KInO₂ (space group R-3m) was studied in DFT-HSE06, where its calculated smallest direct gap equals 3.881 eV.
ordered Mg₀.₂₅Zn₀.₇₅Se₀.₇₅Te₀.₂₅ (space group Amm2) (-1.5% biaxial strain in the (001) plane) was studied in DFT-HSE06, where its calculated smallest direct gap equals 2.134 eV.